formula & system & method & remark & ¹⁷O quadrupole coupling C_Q (eQV_zz/h) [MHz] & electric-field-gradient (EFG) asymmetry η \\
\hline
InGaZnO$_{4}$ in the amorphous phase & O atom (bonded to 3 Ga; 3.19 Å from the defect) at an O vacancy (charge 0; the missing O was bonded to 2 In and 1 Zn; nearest metals Zn at 1.7 Å, In at 1.8 Å, In at 2.2 Å, Zn at 2.7 Å and Zn at 3.1 Å) & r²SCAN & such values missed their lab check; a learned potential made the glass & 3.81 & 0.16 \\